Calculated properties

Formula	Space group	Theory	Polycrystalline shear modulus in the Voigt-Reuss-Hill approximation [GPa]	Hill-averaged Young's modulus [GPa]	Single-crystal elastic constant C11 [GPa]	Single-crystal elastic constant C12 [GPa]	Single-crystal elastic constant C13 [GPa]	Single-crystal elastic constant C33 [GPa]
Hf₂ZrTaFe₈	P3m1	SevenNet-0 (machine-learned potential)	51.34	137.9	217.9	108.4	112.1	221.5